compound & symmetry & system & theory & remark & theoretical bandgap [eV] & experiment \\
\hline
AuAlS2 & R-3m & -1% biaxial strain in the (0001) plane & r2SCAN & - & 1.95 & - \\
HgIn4As4Se & R3m & on the lattice of HgIn4As4S & HSE06 & - & 0.39 & - \\
Cu2Au3Sn & C2/m & - & HSE06 & doubtful: it relaxed to a cell whose proportions differ from the given one's by over 8% & 0.00 & - \\
In2Ga2PAs3 & R3m & at 4 GPa & HSEsol & - & 0.75 & - \\
KHBr2 & R-3m & -2.4% uniaxial strain along [1-100] & HSE06 & - & 5.61 & - \\
titanium disulfide (TiS2) & P21/c & - & optB88-vdW & - & 0.15 & TiS2 (P-3m1): band gap 0.2 eV (approximate, degenerate semiconductor) \\
PtSnS & Pca21 & - & HISS+SOC & - & 1.31 & - \\
B2 CoGa & - & - & N12-SX & - & 0.00 & - \\